Within r2SCANh, antifluorite dicalcium stannide is found to have a ΔEf of -0.77 eV/atom.
MoCo3B2 in P6/mmm was studied in r2SCAN meta-GGA, where its volume equals 9.4 Å³ per atom.
AgBaGdTe3 in Cmcm was studied in DFT (PBE), where its theoretical band-gap energy equals 0.66 eV.
Ca2Ni5O12 in P-1 was studied in r2SCAN+U, where its calculated density equals 4.39 g/cm3.